Q: What does r²SCAN ΔSCF on r²SCAN+rVV10 geometries give for a surface Hf atom (bonded to 6 O, and to N of the adsorbate; 1.6 Å below the adsorbate-free surface's top heavy atom) beside intact adsorbed imidazole on hydroxyl-covered monoclinic HfO2(-111) with OH densities of 2.3 nm⁻² (terminal) and 2.3 nm⁻² (bridging) (at a coverage of 0.76/nm²) (remark: its lab check passed, but had no case like this; less sure for a transition metal in a compound)?
A: The ΔE_B(Hf 4f7/2) relative to the substrate line is 0.18 eV, the initial-state contribution to the substrate-referenced hafnium 4f7/2 binding-energy shift is 0.07 eV and the relaxation contribution to the Hf 4f7/2 chemical shift with respect to the substrate peak is 0.11 eV.

Q: What does PBEsol ΔSCF on r²SCAN+rVV10 geometries give for a Hf atom (in Cl3Hf; bonded to 3 Cl, and to O of the surface) of the adsorbed product of the step O-H* + HfCl4 → O-HfCl3* + HCl on surface of dried amorphous SiO2, with exposed Si atoms under strain and 1.4 free OH per square nanometre (at a coverage of 0.69/nm²) (remark: not checked against measurements; one small patch, and a learned potential made the glass; the surface is metastable, as it has a lower form; the product may have lower forms; less sure for a transition metal in a compound)?
A: The E_B(Hf 4f7/2) − E_B(Hf 4f7/2 of Hf bonded to 4 Cl in gas-phase HfCl4) is -0.94 eV.

Task: estimate the HSE06 ΔSCF on r²SCAN+rVV10 geometries result for a Hf atom (bonded to 4 I, and to 3 O of the surface) of intact adsorbed HfI4 on hydroxylated α-Al2O3 (0001) facet with bridge-bonded OH at a surface concentration of 15.3/nm² (at a coverage of 0.73/nm²) (remark: not checked against measurements; less sure for a transition metal in a compound).
Answer: E_B(Hf 4f7/2) − E_B(Hf 4f7/2 of Hf bonded to 4 I in gas-phase HfI4) -2.08 eV

Q: What does RPBE ΔSCF on r²SCAN+rVV10 geometries give for a Hf atom (in C9H17HfN2; bonded to 2 N and 5 C, and to 2 O of the surface) of reacted HfCp(NMe2)3 (split into C9H17HfN2 (on Mo and O) and C2H6N (on Mo)) on Mo(110), with half a layer of O in threefold hollows (2×1) (coverage 0.89 per nm²) (remark: not checked against measurements; other products may be lower; less sure for a transition metal in a compound)?
A: The core-level Hf 4f7/2 binding-energy shift (relative to Hf bonded to 3 N and 5 C in gaseous HfCp(NMe2)3, after adding the adsorbate-free surface's work function) is 0.53 eV.

Q: What does PBEsol ΔSCF on r²SCAN+rVV10 geometries give for a Hf atom (bonded to 4 Cl, and to 2 O of the surface) of intact adsorbed HfCl4 on silicon (100) surface (2×1) whose dimers each carry one hydrogen atom and one OH group, with all the groups on the same side of the row (at a coverage of 0.85/nm²) (remark: not checked against measurements; less sure, as electrons probably drifted into a level that the hole pulls down; less sure for a transition metal in a compound)?
A: The E_B(Hf 4f7/2) − E_B(Hf 4f7/2 of Hf bonded to 4 Cl in gas-phase HfCl4) is -2.57 eV.